* VBi2PO8 (No. 82): GGA-PBE energy of formation -1.91 eV/atom